PET-OMat-S (machine-learned potential) predicts that TiAgCuSn (F-43m) has an atomic volume of 17.3 Å^3/atom.